Simulation summary

According to r2SCAN+rVV10, the reaction Si-O + H2S → Si-SH + H-O of one molecule with one Si-O bond in amorphous porous organosilicate (SiCOH) with a 2:3 molar ratio of methyl groups to silicon (Si27C18O45H54 structural model) (at one 1.61 Å bond picked for a low transition state, with the attacked Si bonded to 4 O, and the leaving O to 2 Si at an angle of 146° to the bond, in the product) (remark: the glass is a bond-switching model) has a Bader charge of the attacked Si of 3.14 e, a Bader charge of the leaving O of -1.46 e, a Bader charge of the molecule's S of -0.68 e and a Bader charge of the transferred H of 0.65 e.